First-principles data

## rhombohedral Sn7Te10 (No. 166)
r²SCAN+rVV10 results
mean atoms-in-molecules (AIM) basin volume for Sn: 23.6 Å^3
mean atoms-in-molecules (AIM) basin volume for Te: 37.4 Å^3